First-principles data

According to r²SCAN, HfZr₂NbN₄ [P2/m] has a light transmittance τv of a 10 nm layer of 47 %, a spectral extent of optical hyperbolicity of 0.00 eV and a mean imaginary part of the interband dielectric function from 800 to 2500 nm of 39.